formula; symmetry; method; calculated band gap [eV]
Ba2 O4 Ti1; No. 139; hybrid DFT (HSE06); 3.22